Calculations on Ca-doped wurtzite ZnO with Ca on 25% of cation sites ((0001)-oriented film at +3% epitaxial strain, biaxial, one Zn$_{36}$Ca$_{12}$O$_{48}$ special quasirandom structure, uniform switching through the hexagonal layered (h-BN-type) phase) with HSE06 on r²SCAN+rVV10 geometries yield a theoretical band gap E$_g$ (at the transition state) of 3.26 eV.

With HSE06 on r²SCAN+rVV10 geometries, we obtain for a coherent, periodic (111) multilayer of perovskite-phase BaTiO$_3$ and CaTiO$_3$ (3/1 cation-layer sequence, zero stress, sp. gr. P1) (remark: not checked against measurements) a theoretical band gap E$_g$ of 3.50 eV.

With HSE06 on r²SCAN+rVV10 geometries, we obtain for antipolar orthorhombic (Pbca) HfO2 with La on 6.25% of the cation sites and compensating vacancies on 1.56% of the O sites (clamped to the polar phase's (001) plane at -2% biaxial strain, in its own lowest orientation, one quasi-random Hf30La2O63 cell) (remark: not checked against measurements) a theoretical band gap E$_g$ (counting any defect levels) of 5.21 eV.

Calculations on an antiparallel bilayer of MgBr2 on HfSe2 in AbC BaC stacking (sites lettered from the bottom, anions in capitals, strained to a common lattice) with HSE06 on r²SCAN+rVV10 geometries (remark: not checked against measurements) yield a theoretical band gap E$_g$ of 1.38 eV.